First-principles data

- LaIr4In6 in P-6m2: r2SCAN heat of formation -0.40 eV/atom